Relaxed structures from a DFT study of these cases:
- Pt in place of one Si atom in the top plane of the Si/Ti-terminated TiSi(210) surface; axes b < c < a
- Pt in place of one Si atom 0.7 Å below the Si/Ti-terminated TiSi(210) surface; axes b < c < a
- Pt in place of one Si atom 3.4 Å below the Si/Ti-terminated TiSi(210) surface; axes b < c < a
- Pt in place of one Si atom 5.0 Å below the Si/Ti-terminated TiSi(210) surface; axes b < c < a

They can include metastable forms, forms that only their symmetry keeps from distorting, and reference structures, such as a clean host or a free molecule. Many lattices were held, and may come from another functional. Learned potentials proposed many of the starting structures, and made any amorphous part.

A slab (1 Pt, 39 Si and 40 Ti atoms), relaxed in rev-vdW-DF2 with the first 24 atoms held:
80
Lattice="10.9641 0 0 -4.5495 8.8918 0 0 0 24" pbc="T T F"
Si 2.249 3.132 5.5
Si 7.063 4.437 5.5
Si -0.026 7.578 5.5
Si 4.788 8.883 5.5
Ti 0.701 1.08 5.642
Ti 4.493 4.382 5.642
Ti -1.574 5.526 5.642
Ti 2.218 8.828 5.642
Ti 3.853 1.25 6.136
Ti 8.75 2.393 6.136
Ti 1.578 5.696 6.136
Ti 6.475 6.839 6.136
Si 6.18 2.338 6.278
Si 0.03 3.644 6.278
Si 3.905 6.785 6.278
Si -2.245 8.089 6.278
Si -0.157 1.901 7.926
Si 4.657 3.206 7.926
Si -2.432 6.347 7.926
Si 2.382 7.652 7.926
Ti 2.087 3.151 8.068
Ti 6.984 4.295 8.068
Ti -0.188 7.597 8.068
Ti 4.709 8.741 8.068
Ti 1.442 0.03 8.574
Ti 6.35 1.152 8.577
Ti -0.832 4.477 8.573
Ti 4.076 5.598 8.572
Si 3.77 1.112 8.696
Si 8.591 2.407 8.699
Si 1.496 5.559 8.697
Si 6.316 6.852 8.698
Si 8.408 0.68 10.368
Si 2.264 1.976 10.367
Si 6.137 5.123 10.364
Si -0.008 6.423 10.367
Ti -0.313 1.919 10.495
Ti 4.588 3.066 10.492
Ti -2.585 6.366 10.492
Ti 2.313 7.515 10.497
Ti 7.747 3.24 10.977
Ti 1.686 4.386 10.973
Ti 5.471 7.687 10.974
Ti -0.591 8.833 10.973
Si -0.884 4.323 11.137
Si 3.926 5.638 11.142
Si -3.163 8.767 11.139
Si 6.194 1.194 11.153
Si -0.136 0.771 12.759
Si 3.76 3.875 12.757
Si -2.404 5.221 12.755
Si 1.48 8.326 12.767
Ti 8.241 0.725 12.961
Ti 2.205 1.81 12.957
Ti 5.972 5.17 12.964
Ti -0.069 6.256 12.951
Ti -0.73 3.157 13.439
Ti 3.068 6.442 13.435
Ti -3.014 7.601 13.438
Ti 5.338 1.991 13.482
Si 7.639 3.171 13.54
Si 1.551 4.341 13.54
Si 5.36 7.604 13.543
Si -0.734 8.776 13.534
Ti -0.184 0.637 15.267
Ti 3.635 3.949 15.253
Ti -2.436 5.091 15.261
Ti 1.315 8.397 15.282
Si 6.23 3.999 15.428
Si -0.951 7.16 15.424
Si 3.917 8.383 15.429
Si 1.34 2.723 15.45
Ti 2.992 0.812 15.702
Ti 7.88 1.933 15.683
Ti 0.694 5.27 15.689
Ti 5.604 6.389 15.706
Si -0.905 3.18 16.108
Si 2.974 6.3 16.112
Si -3.183 7.635 16.113
Pt 5.268 1.877 16.205

A slab (1 Pt, 39 Si and 40 Ti atoms), relaxed in rev-vdW-DF2 with the first 24 atoms held:
80
Lattice="10.9641 0 0 -4.5495 8.8918 0 0 0 24" pbc="T T F"
Si 2.249 3.132 5.5
Si 7.063 4.437 5.5
Si -0.026 7.578 5.5
Si 4.788 8.883 5.5
Ti 0.701 1.08 5.642
Ti 4.493 4.382 5.642
Ti -1.574 5.526 5.642
Ti 2.218 8.828 5.642
Ti 3.853 1.25 6.136
Ti 8.75 2.393 6.136
Ti 1.578 5.696 6.136
Ti 6.475 6.839 6.136
Si 6.18 2.338 6.278
Si 0.03 3.644 6.278
Si 3.905 6.785 6.278
Si -2.245 8.089 6.278
Si -0.157 1.901 7.926
Si 4.657 3.206 7.926
Si -2.432 6.347 7.926
Si 2.382 7.652 7.926
Ti 2.087 3.151 8.068
Ti 6.984 4.295 8.068
Ti -0.188 7.597 8.068
Ti 4.709 8.741 8.068
Ti 1.444 0.029 8.575
Ti 6.351 1.151 8.572
Ti -0.834 4.473 8.576
Ti 4.074 5.597 8.573
Si 3.771 1.112 8.696
Si 8.59 2.408 8.699
Si 1.496 5.556 8.697
Si 6.317 6.854 8.7
Si 8.41 0.68 10.367
Si 2.263 1.977 10.364
Si 6.132 5.124 10.365
Si -0.01 6.424 10.358
Ti -0.316 1.927 10.493
Ti 4.584 3.068 10.492
Ti -2.587 6.364 10.503
Ti 2.314 7.513 10.49
Ti 7.746 3.246 10.978
Ti 1.677 4.384 10.978
Ti 5.47 7.684 10.976
Ti -0.592 8.831 10.977
Si 6.198 1.197 11.14
Si 3.92 5.64 11.143
Si -3.163 8.77 11.135
Si -0.889 4.33 11.151
Si -0.148 0.765 12.753
Si 3.739 3.882 12.755
Si -2.411 5.217 12.788
Si 1.487 8.335 12.763
Ti -0.066 6.27 12.937
Ti 8.243 0.718 12.961
Ti 2.177 1.827 12.955
Ti 5.961 5.16 12.958
Ti 5.341 2.012 13.432
Ti -0.739 3.144 13.439
Ti 3.064 6.443 13.445
Ti -3.052 7.619 13.421
Si 7.638 3.149 13.543
Si 5.352 7.601 13.547
Si -0.733 8.819 13.531
Si 1.531 4.354 13.562
Ti -0.18 0.634 15.27
Ti 3.617 3.907 15.266
Ti -2.493 5.065 15.329
Pt -0.952 7.134 15.346
Ti 1.353 8.369 15.287
Si 1.333 2.716 15.434
Si 6.187 3.911 15.44
Si 3.933 8.362 15.44
Ti 2.934 0.792 15.7
Ti 7.891 1.905 15.688
Ti 0.672 5.299 15.722
Ti 5.602 6.343 15.688
Si 5.245 1.836 16.104
Si -0.902 3.156 16.12
Si 3.007 6.275 16.116
Si -3.219 7.609 16.128

A slab (1 Pt, 39 Si and 40 Ti atoms), relaxed in rev-vdW-DF2 with the first 24 atoms held:
80
Lattice="10.9641 0 0 -4.5495 8.8918 0 0 0 24" pbc="T T F"
Si 2.249 3.132 5.5
Si 7.063 4.437 5.5
Si -0.026 7.578 5.5
Si 4.788 8.883 5.5
Ti 0.701 1.08 5.642
Ti 4.493 4.382 5.642
Ti -1.574 5.526 5.642
Ti 2.218 8.828 5.642
Ti 3.853 1.25 6.136
Ti 8.75 2.393 6.136
Ti 1.578 5.696 6.136
Ti 6.475 6.839 6.136
Si 6.18 2.338 6.278
Si 0.03 3.644 6.278
Si 3.905 6.785 6.278
Si -2.245 8.089 6.278
Si -0.157 1.901 7.926
Si 4.657 3.206 7.926
Si -2.432 6.347 7.926
Si 2.382 7.652 7.926
Ti 2.087 3.151 8.068
Ti 6.984 4.295 8.068
Ti -0.188 7.597 8.068
Ti 4.709 8.741 8.068
Ti 1.438 0.024 8.581
Ti 6.348 1.146 8.575
Ti -0.832 4.481 8.583
Ti 4.075 5.593 8.579
Si 3.769 1.113 8.701
Si 8.59 2.405 8.694
Si 1.497 5.559 8.699
Si 6.311 6.849 8.7
Si 8.411 0.674 10.368
Si 2.264 1.981 10.373
Si 6.151 5.131 10.394
Si 0.001 6.425 10.371
Ti -0.311 1.919 10.499
Ti 4.59 3.07 10.498
Ti -2.571 6.391 10.458
Ti 2.32 7.511 10.493
Ti 7.746 3.204 10.967
Ti 1.68 4.393 10.983
Ti 5.465 7.685 10.978
Ti -0.587 8.831 10.985
Si 6.193 1.193 11.149
Si -0.881 4.327 11.163
Si 3.926 5.638 11.153
Si -3.16 8.772 11.152
Si -0.147 0.754 12.758
Si 3.729 3.866 12.765
Pt -2.428 5.2 12.794
Si 1.493 8.337 12.771
Ti 8.252 0.711 12.963
Ti 2.184 1.81 12.976
Ti 5.916 5.159 13.009
Ti -0.029 6.279 12.973
Ti 5.346 2.009 13.465
Ti -0.704 3.099 13.478
Ti 3.066 6.446 13.458
Ti -3.01 7.621 13.47
Si 7.632 3.128 13.574
Si 1.542 4.34 13.561
Si 5.361 7.6 13.564
Si -0.716 8.798 13.559
Ti -0.186 0.643 15.278
Ti 3.62 3.924 15.284
Ti -2.453 5.092 15.349
Ti 1.353 8.373 15.288
Si 1.343 2.727 15.476
Si 6.2 3.916 15.488
Si -0.926 7.193 15.478
Si 3.934 8.374 15.463
Ti 2.974 0.834 15.718
Ti 7.901 1.913 15.721
Ti 0.703 5.28 15.714
Ti 5.61 6.359 15.716
Si 5.261 1.84 16.139
Si -0.896 3.186 16.145
Si 2.994 6.29 16.13
Si -3.185 7.643 16.137

A slab (1 Pt, 39 Si and 40 Ti atoms), relaxed in rev-vdW-DF2 with the first 24 atoms held:
80
Lattice="10.9641 0 0 -4.5495 8.8918 0 0 0 24" pbc="T T F"
Si 2.249 3.132 5.5
Si 7.063 4.437 5.5
Si -0.026 7.578 5.5
Si 4.788 8.883 5.5
Ti 0.701 1.08 5.642
Ti 4.493 4.382 5.642
Ti -1.574 5.526 5.642
Ti 2.218 8.828 5.642
Ti 3.853 1.25 6.136
Ti 8.75 2.393 6.136
Ti 1.578 5.696 6.136
Ti 6.475 6.839 6.136
Si 6.18 2.338 6.278
Si 0.03 3.644 6.278
Si 3.905 6.785 6.278
Si -2.245 8.089 6.278
Si -0.157 1.901 7.926
Si 4.657 3.206 7.926
Si -2.432 6.347 7.926
Si 2.382 7.652 7.926
Ti 2.087 3.151 8.068
Ti 6.984 4.295 8.068
Ti -0.188 7.597 8.068
Ti 4.709 8.741 8.068
Ti 1.457 0.039 8.577
Ti 6.352 1.154 8.588
Ti -0.831 4.48 8.574
Ti 4.078 5.598 8.554
Si 3.779 1.113 8.7
Si 8.593 2.413 8.704
Si 1.5 5.556 8.706
Si 6.327 6.857 8.692
Si 8.414 0.683 10.374
Si 2.277 1.985 10.379
Si 6.149 5.125 10.37
Si -0.013 6.422 10.376
Ti -0.305 1.92 10.504
Ti 4.612 3.035 10.506
Ti -2.587 6.377 10.502
Ti 2.308 7.52 10.498
Ti 7.755 3.238 10.993
Ti 1.66 4.38 10.997
Ti 5.529 7.743 10.956
Ti -0.572 8.844 10.981
Si 6.216 1.197 11.173
Si -0.891 4.32 11.151
Pt 3.972 5.663 11.222
Si -3.128 8.786 11.156
Si -0.129 0.766 12.778
Si 3.758 3.87 12.797
Si -2.398 5.218 12.775
Si 1.484 8.328 12.78
Ti 8.255 0.724 12.984
Ti 2.2 1.823 12.98
Ti 6.011 5.146 13.032
Ti -0.068 6.255 12.978
Ti 5.358 1.997 13.472
Ti -0.721 3.15 13.466
Ti 3.036 6.451 13.547
Ti -3.008 7.606 13.459
Si 5.352 7.599 13.54
Si 7.654 3.154 13.573
Si 1.546 4.336 13.58
Si -0.723 8.794 13.557
Ti -0.182 0.64 15.289
Ti 3.618 3.936 15.313
Ti -2.455 5.09 15.288
Ti 1.346 8.371 15.3
Si 1.334 2.734 15.473
Si 6.214 3.924 15.486
Si -0.942 7.182 15.463
Si 3.934 8.373 15.469
Ti 2.973 0.835 15.708
Ti 7.901 1.915 15.727
Ti 0.699 5.287 15.723
Ti 5.622 6.367 15.705
Si 5.272 1.839 16.143
Si -0.907 3.195 16.135
Si -3.18 7.644 16.129
Si 2.996 6.292 16.196
